Computed values

MgZn3O4 [Cm, #8] by r2SCAN (on a learned potential's structures, which DFT didn't relax again where its forces were small, with any size correction from that potential's own relaxations) => activation barrier for interstitial hydrogen migration in three dimensions 0.81 eV
NdVO4 (neodymium orthovanadate) [I41/amd, #141], ion: H, by: interstitial, directions: 3 by r2SCAN (on a learned potential's structures, which DFT didn't relax again where its forces were small, with any size correction from that potential's own relaxations) => activation barrier for interstitial hydrogen migration in three dimensions 0.535 eV
CsCl-type ScCo by r2SCAN (on a learned potential's structures, which DFT didn't relax again where its forces were small, with any size correction from that potential's own relaxations) => activation barrier for interstitial hydrogen migration in three dimensions 0.791 eV
Sc6Mg2O [Fm-3m] by r2SCAN (on a learned potential's structures, which DFT didn't relax again where its forces were small, with any size correction from that potential's own relaxations) => activation barrier for interstitial hydrogen migration in three dimensions 0.592 eV
Mn3SiO4F2 [Pnma, #62] by r2SCAN+U (on a learned potential's structures, which DFT didn't relax again where its forces were small, with any size correction from that potential's own relaxations) => activation barrier for interstitial hydrogen migration in three dimensions 1.109 eV
Y3AlO6 [Cmc21] by r2SCAN (on a learned potential's structures, which DFT didn't relax again where its forces were small, with any size correction from that potential's own relaxations) (remark: here with no correction for the supercell's size) => activation barrier for interstitial hydrogen migration in three dimensions 0.691 eV
Ba2Sc2O5 [Pbam] by r2SCAN (on a learned potential's structures, which DFT didn't relax again where its forces were small, with any size correction from that potential's own relaxations) => activation barrier for interstitial hydrogen migration in three dimensions 1.014 eV
lanthanum stannate pyrochlore by r2SCAN (on a learned potential's structures, which DFT didn't relax again where its forces were small, with any size correction from that potential's own relaxations) => activation barrier for interstitial hydrogen migration in three dimensions 0.743 eV
Ca2Ge3O8 [C2/m, #12], ion: H, by: interstitial, directions: 3 by r2SCAN (on a learned potential's structures, which DFT didn't relax again where its forces were small, with any size correction from that potential's own relaxations) => activation barrier for interstitial hydrogen migration in three dimensions 0.877 eV
CaCrTi(PO4)3 [R3c, #161] by r2SCAN+U (on a learned potential's structures, which DFT didn't relax again where its forces were small, with any size correction from that potential's own relaxations) => activation barrier for interstitial hydrogen migration in three dimensions 0.763 eV
Zn2Fe(PO4)2 [P21/c], ion: H, by: interstitial, directions: 3 by r2SCAN+U (on a learned potential's structures, which DFT didn't relax again where its forces were small, with any size correction from that potential's own relaxations) => activation barrier for interstitial hydrogen migration in three dimensions 0.945 eV
ZnCrO4 [Cmcm] by r2SCAN (on a learned potential's structures, which DFT didn't relax again where its forces were small, with any size correction from that potential's own relaxations) (remark: here with no correction for the supercell's size) => activation barrier for interstitial hydrogen migration in three dimensions 0.851 eV
In6WO12 [R-3, #148] by r2SCAN (on a learned potential's structures, which DFT didn't relax again where its forces were small, with any size correction from that potential's own relaxations) => activation barrier for interstitial hydrogen migration in three dimensions 0.802 eV
kagome-staircase manganese(II) orthovanadate by r2SCAN+U (on a learned potential's structures, which DFT didn't relax again where its forces were small, with any size correction from that potential's own relaxations) => activation barrier for interstitial hydrogen migration in three dimensions 0.938 eV
double perovskite Ca2ZnWO6 by r2SCAN (on a learned potential's structures, which DFT didn't relax again where its forces were small, with any size correction from that potential's own relaxations) => activation barrier for interstitial hydrogen migration in three dimensions 0.504 eV
Ba3In4O9 [R32] by r2SCAN (on a learned potential's structures, which DFT didn't relax again where its forces were small, with any size correction from that potential's own relaxations) (remark: here with no correction for the supercell's size) => activation barrier for interstitial hydrogen migration in three dimensions 0.617 eV
Tm2MgTiO6 [P21/c, #14] by r2SCAN (on a learned potential's structures, which DFT didn't relax again where its forces were small, with any size correction from that potential's own relaxations) => activation barrier for interstitial hydrogen migration in three dimensions 0.71 eV
Mn5Si3O12 [I41/a, #88] by r2SCAN+U (on a learned potential's structures, which DFT didn't relax again where its forces were small, with any size correction from that potential's own relaxations) (remark: here with no correction for the supercell's size) => activation barrier for interstitial hydrogen migration in three dimensions 0.721 eV
double perovskite barium indium niobate by r2SCAN (on a learned potential's structures, which DFT didn't relax again where its forces were small, with any size correction from that potential's own relaxations) => activation barrier for interstitial hydrogen migration in three dimensions 0.454 eV
Ba3TiO5 [I4/mcm] by r2SCAN (on a learned potential's structures, which DFT didn't relax again where its forces were small, with any size correction from that potential's own relaxations) => activation barrier for interstitial hydrogen migration in three dimensions 1.343 eV